TaAs(001) [I41md] deposited on As2O5(100) [P212121]
functional: r2SCAN+rVV10
remark: this method failed a lab check: work of separation
W_sep: 2.77 J m⁻²

Nb3SeI3Br4 (P3m1)
functional: r2SCAN+rVV10
one-dimensional rms displacement of Nb atoms at 0 K: 0.036 Å
one-dimensional rms displacement of Se atoms at 0 K: 0.040 Å
one-dimensional rms displacement of I atoms at 0 K: 0.040 Å
one-dimensional rms displacement of Br atoms at 0 K: 0.045 Å

InAu3 (P63/mmc, #194), 197Au Mössbauer spectrum
functional: DFT-r2SCAN
Au quadrupole splitting: 0.50 mm/s
electric field gradient (EFG) Vzz at gold nuclei: 4.43 ×10²¹ V/m²
gold electric field gradient (EFG) asymmetry parameter: 0.61

AuLaSrSe2S (Cmcm, #63)
functional: r2SCAN+rVV10
electric field gradient (EFG) Vzz at gold nuclei: -7.57 ×10²¹ V/m²
gold electric field gradient (EFG) asymmetry parameter: 0.90
Au quadrupolar coupling constant CQ (absolute value): 100 MHz
highest-frequency Au NQR line: 56.4 MHz

M'-TaLuO4, Mn(Ta), at the allowed chemical potentials that minimize its formation energy
functional: r2SCAN with HSE06 band edges
remark: further charges may be stable
E_form at the VBM (q = +1): 0.66 eV

Al3Pd2IrY3 (P-62m, #189), 193Ir Mössbauer spectrum
functional: DFT-r2SCAN
Ir quadrupole splitting: -3.30 mm/s
electric field gradient (EFG) Vzz at iridium nuclei: -21.4 ×10²¹ V/m²
iridium electric field gradient (EFG) asymmetry parameter: 0.00

ZnS (P3m1, #156), electron transport
functional: HSE06+SOC
S (600 K, doping 1e+18 cm⁻³): -376 μV K⁻¹
S (600 K, doping 1e+19 cm⁻³): -190 μV K⁻¹
S (600 K, doping 1e+20 cm⁻³): -58 μV K⁻¹

K4As2Se5 (P21/c)
functional: r2SCAN+rVV10 shifted to the HSE06 gap
direct-transition absorption coefficient α(589 nm): 4.7 per μm

IrCoSr2 (R3m, #160)
functional: r2SCAN+SOC
local orbital moment on Ir for spin quantisation along the c axis: 0.011 μ_B
iridium orbital moment m_orb for S ∥ a: 0.106 μ_B

AlInRh2Fe2Ti2 (P-4m2, #115)
functional: r2SCAN+SOC
local orbital moment on Fe for spin quantisation along the c axis: 0.053 μ_B
local orbital moment on Rh for spin quantisation along the c axis: 0.013 μ_B

Au2Pd6Ti (Fmmm, #69)
functional: DFT-r2SCAN
Au quadrupolar coupling constant CQ (absolute value): 123 MHz
highest-frequency Au NQR line: 61.3 MHz

WIn6O12 (R-3, #148), Cl(O), 18f lattice site located at 0.02, 0.18, 0.88
functional: r2SCAN with HSE06 band edges
remark: further charges may be stable
Ec − ε(+1/0): 0.06 eV